Within hybrid DFT (HSE06), KIrF6 (R-3) is found to have a theoretical bandgap energy of 1.99 eV.